Calculated properties

Calculations on the gas-phase reaction SiH3(OSiMe3) → SiH2 + SiMe3(OH) with transition-state theory on ωB97M-V//PBE0-D3(BJ) (remark: not checked against measurements) yield a log10 of the high-pressure-limit unimolecular rate constant k∞ in s⁻¹ at 200 °C of -23.5, a log10 of the high-pressure-limit unimolecular rate constant k∞ in s⁻¹ at 300 °C of -17.0 and a log10 of the high-pressure-limit unimolecular rate constant k∞ in s⁻¹ at 400 °C of -12.4.

With transition-state theory on PBE0-D3(BJ), we obtain for the gas-phase reaction TaCl4(NMe2) → TaHCl4 + MeN=CH2 (remark: not checked against measurements; the saddle lies below the separated products) a log10 of the high-pressure-limit unimolecular rate constant k∞ in s⁻¹ at 200 °C of -8.1, a log10 of the high-pressure-limit unimolecular rate constant k∞ in s⁻¹ at 300 °C of -4.4 and a log10 of the high-pressure-limit unimolecular rate constant k∞ in s⁻¹ at 400 °C of -1.8.

With transition-state theory on r2SCAN-D4//PBE0-D3(BJ), we obtain for the gas-phase reaction AsH2(iBu) → AsH3 + Me2C=CH2 (remark: not checked against measurements) a log10 of the high-pressure-limit unimolecular rate constant k∞ in s⁻¹ at 200 °C of -12.6, a log10 of the high-pressure-limit unimolecular rate constant k∞ in s⁻¹ at 300 °C of -8.0 and a log10 of the high-pressure-limit unimolecular rate constant k∞ in s⁻¹ at 400 °C of -4.8.

Calculations on the gas-phase reaction B(OiPr)3 → BH(OiPr)2 + Me2CO with transition-state theory on PBE0-D3(BJ) (remark: not checked against measurements) yield a log10 of the high-pressure-limit unimolecular rate constant k∞ in s⁻¹ at 200 °C of -15.9, a log10 of the high-pressure-limit unimolecular rate constant k∞ in s⁻¹ at 300 °C of -10.6 and a log10 of the high-pressure-limit unimolecular rate constant k∞ in s⁻¹ at 400 °C of -6.9.

With transition-state theory on CCSD(T)//PBE0-D3(BJ), we obtain for the gas-phase reaction ZrCl3(NEt2) → ZrCl3(NHEt) + C2H4 (remark: not checked against measurements) a log10 of the high-pressure-limit unimolecular rate constant k∞ in s⁻¹ at 200 °C of -20.3, a log10 of the high-pressure-limit unimolecular rate constant k∞ in s⁻¹ at 300 °C of -14.3 and a log10 of the high-pressure-limit unimolecular rate constant k∞ in s⁻¹ at 400 °C of -10.1.

Calculations on the gas-phase reaction Hf(NMe2)3(NEtMe) → Hf(NHMe)(NMe2)3 + C2H4 with transition-state theory on r2SCAN-D4//PBE0-D3(BJ) (remark: not checked against measurements) yield a log10 of the high-pressure-limit unimolecular rate constant k∞ in s⁻¹ at 200 °C of -16.5, a log10 of the high-pressure-limit unimolecular rate constant k∞ in s⁻¹ at 300 °C of -11.3 and a log10 of the high-pressure-limit unimolecular rate constant k∞ in s⁻¹ at 400 °C of -7.6.

With transition-state theory on r2SCAN-D4//PBE0-D3(BJ), we obtain for the gas-phase reaction SeH(NCO) → Se + HNCO (remark: not checked against measurements; the products need a change of spin) a log10 of the high-pressure-limit unimolecular rate constant k∞ in s⁻¹ at 200 °C of -5.4, a log10 of the high-pressure-limit unimolecular rate constant k∞ in s⁻¹ at 300 °C of -2.2 and a log10 of the high-pressure-limit unimolecular rate constant k∞ in s⁻¹ at 400 °C of 0.1.

Calculations on the gas-phase reaction SnCl3(NHiPr) → SnHCl3 + HN=CMe2 with transition-state theory on ωB97M-V//PBE0-D3(BJ) (remark: not checked against measurements) yield a log10 of the high-pressure-limit unimolecular rate constant k∞ in s⁻¹ at 200 °C of -10.4, a log10 of the high-pressure-limit unimolecular rate constant k∞ in s⁻¹ at 300 °C of -6.3 and a log10 of the high-pressure-limit unimolecular rate constant k∞ in s⁻¹ at 400 °C of -3.3.

Calculations on the gas-phase reaction GaH2(NHMe) → GaH + MeNH2 with transition-state theory on CCSD(T)//PBE0-D3(BJ) (remark: not checked against measurements) yield a log10 of the high-pressure-limit unimolecular rate constant k∞ in s⁻¹ at 200 °C of -14.7, a log10 of the high-pressure-limit unimolecular rate constant k∞ in s⁻¹ at 300 °C of -9.7 and a log10 of the high-pressure-limit unimolecular rate constant k∞ in s⁻¹ at 400 °C of -6.3.

Calculations on the gas-phase reaction In(nPr)3 → InH(nPr)2 + propene with transition-state theory on ωB97M(2)//PBE0-D3(BJ) (remark: not checked against measurements) yield a log10 of the high-pressure-limit unimolecular rate constant k∞ in s⁻¹ at 200 °C of -2.3, a log10 of the high-pressure-limit unimolecular rate constant k∞ in s⁻¹ at 300 °C of 0.5 and a log10 of the high-pressure-limit unimolecular rate constant k∞ in s⁻¹ at 400 °C of 2.5.

With transition-state theory on ωB97M-V//PBE0-D3(BJ), we obtain for the gas-phase reaction AsH2(NCO) → AsH + HNCO (remark: not checked against measurements; the products need a change of spin) a log10 of the high-pressure-limit unimolecular rate constant k∞ in s⁻¹ at 200 °C of -10.5, a log10 of the high-pressure-limit unimolecular rate constant k∞ in s⁻¹ at 300 °C of -6.3 and a log10 of the high-pressure-limit unimolecular rate constant k∞ in s⁻¹ at 400 °C of -3.3.

With transition-state theory on r2SCAN-D4//PBE0-D3(BJ), we obtain for the gas-phase reaction SeH(vinyl) → SeH2 + C2H2 (remark: not checked against measurements) a log10 of the high-pressure-limit unimolecular rate constant k∞ in s⁻¹ at 200 °C of -20.2, a log10 of the high-pressure-limit unimolecular rate constant k∞ in s⁻¹ at 300 °C of -14.1 and a log10 of the high-pressure-limit unimolecular rate constant k∞ in s⁻¹ at 400 °C of -9.8.

Calculations on the gas-phase reaction Si(nPr)(OMe)3 → SiH(OMe)3 + propene with transition-state theory on ωB97M(2)//PBE0-D3(BJ) (remark: not checked against measurements) yield a log10 of the high-pressure-limit unimolecular rate constant k∞ in s⁻¹ at 200 °C of -24.2, a log10 of the high-pressure-limit unimolecular rate constant k∞ in s⁻¹ at 300 °C of -17.7 and a log10 of the high-pressure-limit unimolecular rate constant k∞ in s⁻¹ at 400 °C of -13.1.

Calculations on the gas-phase reaction Ge(vinyl)4 → GeH(vinyl)3 + C2H2 with transition-state theory on PBE0-D3(BJ) (remark: not checked against measurements; a lower saddle may have been missed) yield a log10 of the high-pressure-limit unimolecular rate constant k∞ in s⁻¹ at 200 °C of -25.7, a log10 of the high-pressure-limit unimolecular rate constant k∞ in s⁻¹ at 300 °C of -18.8 and a log10 of the high-pressure-limit unimolecular rate constant k∞ in s⁻¹ at 400 °C of -14.0.

Calculations on the gas-phase reaction AsH2(NiPr2) → AsH2(NHiPr) + propene with transition-state theory on CCSD(T)//PBE0-D3(BJ) (remark: not checked against measurements) yield a log10 of the high-pressure-limit unimolecular rate constant k∞ in s⁻¹ at 200 °C of -16.1, a log10 of the high-pressure-limit unimolecular rate constant k∞ in s⁻¹ at 300 °C of -11.0 and a log10 of the high-pressure-limit unimolecular rate constant k∞ in s⁻¹ at 400 °C of -7.3.

With transition-state theory on ωB97M(2)//PBE0-D3(BJ), we obtain for the gas-phase reaction VO(NMe2)3 → V(O)H(NMe2)2 + MeN=CH2 (remark: not checked against measurements) a log10 of the high-pressure-limit unimolecular rate constant k∞ in s⁻¹ at 200 °C of -10.0, a log10 of the high-pressure-limit unimolecular rate constant k∞ in s⁻¹ at 300 °C of -5.9 and a log10 of the high-pressure-limit unimolecular rate constant k∞ in s⁻¹ at 400 °C of -3.0.

With transition-state theory on PBE0-D3(BJ), we obtain for the gas-phase reaction Si(OH)(OtBu)3 → Si(OH)2(OtBu)2 + Me2C=CH2 (remark: not checked against measurements) a log10 of the high-pressure-limit unimolecular rate constant k∞ in s⁻¹ at 200 °C of -11.1, a log10 of the high-pressure-limit unimolecular rate constant k∞ in s⁻¹ at 300 °C of -6.7 and a log10 of the high-pressure-limit unimolecular rate constant k∞ in s⁻¹ at 400 °C of -3.7.

With transition-state theory on ωB97M-V//PBE0-D3(BJ), we obtain for the gas-phase reaction Ba(NMe2)2 → BaH(NMe2) + MeN=CH2 (remark: not checked against measurements; the saddle lies below the separated products) a log10 of the high-pressure-limit unimolecular rate constant k∞ in s⁻¹ at 200 °C of 0.6, a log10 of the high-pressure-limit unimolecular rate constant k∞ in s⁻¹ at 300 °C of 3.9 and a log10 of the high-pressure-limit unimolecular rate constant k∞ in s⁻¹ at 400 °C of 5.8.

Calculations on the gas-phase reaction Sn(OtBu)2 → Sn(OH)(OtBu) + Me2C=CH2 with transition-state theory on r2SCAN-D4//PBE0-D3(BJ) (remark: not checked against measurements) yield a log10 of the high-pressure-limit unimolecular rate constant k∞ in s⁻¹ at 200 °C of -10.7, a log10 of the high-pressure-limit unimolecular rate constant k∞ in s⁻¹ at 300 °C of -6.4 and a log10 of the high-pressure-limit unimolecular rate constant k∞ in s⁻¹ at 400 °C of -3.4.

With transition-state theory on r2SCAN-D4//PBE0-D3(BJ), we obtain for the gas-phase reaction SbH2(OiPr) → SbH3 + Me2CO (remark: not checked against measurements) a log10 of the high-pressure-limit unimolecular rate constant k∞ in s⁻¹ at 200 °C of -9.4, a log10 of the high-pressure-limit unimolecular rate constant k∞ in s⁻¹ at 300 °C of -5.4 and a log10 of the high-pressure-limit unimolecular rate constant k∞ in s⁻¹ at 400 °C of -2.6.

With transition-state theory on PBE0-D3(BJ), we obtain for the gas-phase reaction Nb(NMe2)5 → NbH(NMe2)4 + MeN=CH2 (remark: not checked against measurements; the saddle lies below the separated products) a log10 of the high-pressure-limit unimolecular rate constant k∞ in s⁻¹ at 200 °C of -4.2, a log10 of the high-pressure-limit unimolecular rate constant k∞ in s⁻¹ at 300 °C of -1.1 and a log10 of the high-pressure-limit unimolecular rate constant k∞ in s⁻¹ at 400 °C of 1.0.

Calculations on the gas-phase reaction Pb(OiPr)4 → Pb(OH)(OiPr)3 + propene with transition-state theory on ωB97M-V (remark: not checked against measurements) yield a log10 of the high-pressure-limit unimolecular rate constant k∞ in s⁻¹ at 200 °C of -13.0, a log10 of the high-pressure-limit unimolecular rate constant k∞ in s⁻¹ at 300 °C of -8.2 and a log10 of the high-pressure-limit unimolecular rate constant k∞ in s⁻¹ at 400 °C of -4.8.

Calculations on the gas-phase reaction SeH(hmds) → Se + SiMe3(NHSiMe3) (hmds: bis(trimethylsilyl)amido) with transition-state theory on r2SCAN-D4//PBE0-D3(BJ) (remark: not checked against measurements; the products need a change of spin) yield a log10 of the high-pressure-limit unimolecular rate constant k∞ in s⁻¹ at 200 °C of -1.6, a log10 of the high-pressure-limit unimolecular rate constant k∞ in s⁻¹ at 300 °C of 0.9 and a log10 of the high-pressure-limit unimolecular rate constant k∞ in s⁻¹ at 400 °C of 2.7.

Calculations on the gas-phase reaction Sr(OiPr)2 → SrH(OiPr) + Me2CO with transition-state theory on CCSD(T)//ωB97M-V (remark: not checked against measurements; the saddle lies below the separated products) yield a log10 of the high-pressure-limit unimolecular rate constant k∞ in s⁻¹ at 200 °C of -4.6, a log10 of the high-pressure-limit unimolecular rate constant k∞ in s⁻¹ at 300 °C of -0.3 and a log10 of the high-pressure-limit unimolecular rate constant k∞ in s⁻¹ at 400 °C of 2.6.